Crystal & Symmetry & System & Method & K0 [GPa] \\
\hline
NiCoIr₂Sc₄ & R-3m & (1,1) superlattice & r2SCAN & 150 \\
Bi₂LuYO₈ & P-1 & (2,2) superlattice & PBEsol & 140 \\
SnInCo & P4/nbm & (2,2) superlattice & r2SCAN & 96 \\
IrAgCo₆Ta₂Nb₂ & R3m & (1,1) superlattice & MACE-MPA-0 (machine-learned potential) & 222 \\